Calculated properties

## 4H-silicon carbide, Si vacancy neighboring a substitutional Sc impurity at the Si site, on the quasi-cubic site of Si and the quasi-cubic site of Si, net spin 1 μB at charge 0 and 2 μB at charge -1
DD-r2SCAN results
remark: the same atoms are lower as another defect; the spin is unsure; may be a broken-symmetry spin state; such values missed their lab check
vertical emission energy for radiative capture of an electron by the defect in charge state 0: 1.76 eV
vertical optical transition energy for electron ionization at q = -1: 2.69 eV
vertical emission energy for radiative hole capture at charge state -1: 0.81 eV
vertical photoionization energy for hole emission from charge state 0: 1.74 eV

## silicon-I, substitutional Cd dopant, net spin 1 μB at charge -1 and 0 μB at charge -2
DD-r2SCAN results
remark: such values missed their lab check
vertical emission energy for radiative capture of an electron by the defect in charge state -1: 0.20 eV
vertical optical transition energy for electron ionization at q = -2: 0.45 eV
vertical emission energy for radiative hole capture at charge state -2: 0.70 eV
vertical photoionization energy for hole emission from charge state -1: 0.95 eV